At the ωB97X-D3(BJ) level, the gas-phase protolysis SiH(CH3)3 + HBr → SiBr(CH3)3 + H2 shows an activation entropy at 298 K and 1 bar relative to the separated reactants on the singlet surface of -139.5 J/(mol K) and a ΔZPE‡ (singlet, relative to separated reactants) of 5.4 kJ/mol.

At the ωB97X-D3(BJ) level, the gas-phase ligand exchange NiCl2 + SiH(CH3)3 → NiHCl + SiCl(CH3)3 shows a transition-state entropy relative to the separated reactants at 298 K and 1 bar for the triplet pathway of -146.5 J/(mol K) and a zero-point vibrational energy (ZPVE) contribution to the enthalpy of activation from the isolated reactants on the triplet surface of 1.4 kJ/mol.

At the ωB97X-D3(BJ) level, the protolytic elimination of HCl from SiHCl(OH)₂ + H₂O to form SiH(OH)₃ in the gas phase shows an activation entropy at 298 K and 1 bar relative to the separated reactants on the singlet surface of -167.5 J/(mol K) and a ΔZPE‡ (singlet, relative to separated reactants) of 14.5 kJ/mol.

According to ωB97X-D3(BJ), the vapor-phase oxidative addition (OA) step Co(CO)₂(NO) + HBr → CoHBr(CO)₂(NO) (remark: spin-contaminated) has an activation entropy at 298 K and 1 bar relative to the separated reactants on the singlet surface of -144.7 J/(mol K) and a ΔZPE‡ (singlet, relative to separated reactants) of 2.7 kJ/mol.

According to ωB97X-D3(BJ), the gas-phase silylation Cu(iPr-amd) + SiHCl3 → Cu(SiCl3) + HiPr-amd (HiPr-amd: N,N'-diisopropylacetamidine, iPr-amd: N,N'-diisopropylacetamidinate) has an activation entropy at 298 K and 1 bar relative to the separated reactants on the singlet surface of -183.6 J/(mol K) and a ΔZPE‡ (singlet, relative to separated reactants) of -3.4 kJ/mol.

According to ωB97X-D3(BJ), the gas-phase oxidative addition Mo(EtCp)2 + HCl → MoH(EtCp)2Cl has a transition-state entropy relative to the separated reactants at 298 K and 1 bar for the triplet pathway of -146.7 J/(mol K) and a zero-point vibrational energy (ZPVE) contribution to the enthalpy of activation from the isolated reactants on the triplet surface of 4.0 kJ/mol.

According to ωB97X-D3(BJ), the gas-phase abstraction by OH from Cu(dmap)2, giving Cu(CH₃N(CH₂)CH₂CH(CH₃)O)(dmap) and H₂O (dmap: 1-dimethylamino-2-propoxide) (remark: spin-contaminated) has an activation entropy at 298 K and 1 bar relative to the separated reactants on the singlet surface of -160.9 J/(mol K) and a ΔZPE‡ (singlet, relative to separated reactants) of -2.8 kJ/mol.

At the ωB97X-D3(BJ) level, the gas-phase reaction between WO₂Cl₂ and GeH₃ yielding WO₂Cl and GeH₃Cl by abstraction shows a ΔS‡(298 K, 1 bar) relative to separated reactants on the doublet surface of -147.8 J/(mol K) and a zero-point energy correction to the activation enthalpy from separated reactants (doublet pathway) of 7.8 kJ/mol.

According to ωB97X-D3(BJ), the ligand redistribution InHCl₂(g) + SiH₄(g) → InH₂Cl(g) + SiH₃Cl(g) has an activation entropy at 298 K and 1 bar relative to the separated reactants on the singlet surface of -140.0 J/(mol K) and a ΔZPE‡ (singlet, relative to separated reactants) of 5.5 kJ/mol.

According to ωB97X-D3(BJ), the protolytic elimination of HBr from TaBr₃I₂ + HI to form TaBr₂I₃ in the gas phase has an activation entropy at 298 K and 1 bar relative to the separated reactants on the singlet surface of -156.0 J/(mol K) and a ΔZPE‡ (singlet, relative to separated reactants) of -3.6 kJ/mol.

At the ωB97X-D3(BJ) level, the ligand redistribution Si(CH₂CH₃)₂(CH₃)₂(g) + Zn(C₂H₅)₂(g) → Si(CH₂CH₃)₃(CH₃)(g) + Zn(C₂H₅)(CH₃)(g) shows an activation entropy at 298 K and 1 bar relative to the separated reactants on the singlet surface of -217.7 J/(mol K) and a ΔZPE‡ (singlet, relative to separated reactants) of 6.1 kJ/mol.

According to ωB97X-D3(BJ), the gas-phase abstraction Al(CH3)3 + NH2 → Al(CH2)(CH3)2 + NH3 has a ΔS‡(298 K, 1 bar) relative to separated reactants on the doublet surface of -156.3 J/(mol K) and a zero-point energy correction to the activation enthalpy from separated reactants (doublet pathway) of 4.1 kJ/mol.